r²SCAN run on tetragonal TiCo₅Bi in P4/mmm finished: volume per atom = 15 Å³/atom
r²SCAN run on tetragonal AlTi₃N₅ in I4₁/amd finished: volume per atom = 10 Å³/atom
r²SCAN+U run on tetragonal Ca₂TiF₆ in I4/mmm finished: volume per atom = 13 Å³/atom
r²SCAN+rVV10 run on FeSc2TaS6 in P31m finished: volume per atom = 20 Å³/atom
r²SCAN run on monoclinic SrGaO in C2/m finished: volume per atom = 19 Å³/atom
HSE06 run on Na2ZrTeO6 in P21/c finished: volume per atom = 12 Å³/atom
r²SCAN run on rhombohedral SrLuMgZr₂N₅ in R3m finished: volume per atom = 13 Å³/atom
r²SCAN+U run on tetragonal NaBa₂Fe₃O₇ in P-42₁m finished: volume per atom = 15 Å³/atom